First-principles data

With HSE06+BSE, we obtain for LuHBrI (space group P63mc) (remark: doubtful) a binding energy of the lowest Q = 0 exciton of 0.487 eV and a refractive index at 589 nm including excitonic effects of 2.400. Calculations on hexagonal lithium iodate with HSE06+BSE yield a binding energy of the lowest Q = 0 exciton of 1.218 eV, an E_opt (first bright exciton) of 4.261 eV and a refractive index at 589 nm including excitonic effects of 2.038. Experiment gives LiIO3 (P63) a refractive index of 1.86 (single crystal). Calculations on cesium cadmium gallium chloride (CsCdGaCl6) (space group P312) (on the lattice of CsPbGaCl6) with HSE06+BSE yield a binding energy of the lowest Q = 0 exciton of 1.419 eV, an E_opt (first bright exciton) of 3.531 eV and a refractive index at 589 nm including excitonic effects of 1.848. Calculations on NaMgAsO4 (space group I-4) with HSE06+BSE yield a binding energy of the lowest Q = 0 exciton of 1.795 eV, an E_opt (first bright exciton) of 5.105 eV and a refractive index at 589 nm including excitonic effects of 1.647. Calculations on barium metatantalate (space group P-31m) with HSE06+BSE yield a binding energy of the lowest Q = 0 exciton of 1.156 eV, an E_opt (first bright exciton) of 4.925 eV and a refractive index at 589 nm including excitonic effects of 2.085. With HSE06+BSE, we obtain for francium barium chloride (Fr2BaCl4) (space group I4/mmm) a binding energy of the lowest Q = 0 exciton of 0.956 eV, an E_opt (first bright exciton) of 4.669 eV and a refractive index at 589 nm including excitonic effects of 1.722. Calculations on boron nitride (space group Fmm2) (+3% shear strain between [100] and [010]) with G0W0+BSE yield a binding energy of the lowest Q = 0 exciton of 0.713 eV, an E_opt (first bright exciton) of 5.846 eV and a refractive index at 589 nm including excitonic effects of 2.088. Experiment gives unstrained BN (cubic (zincblende), F-43m) a refractive index of 2.117 (at 589 nm, 300 K). Experiment gives unstrained BN (hBN, P63/mmc) an exciton binding energy of 0.149 eV (single crystal, optical absorption and cathodoluminescence). Calculations on wolframite indium tantalate (space group P2/c) with HSE06+BSE yield a binding energy of the lowest Q = 0 exciton of 0.541 eV, an E_opt (first bright exciton) of 5.055 eV and a refractive index at 589 nm including excitonic effects of 2.229.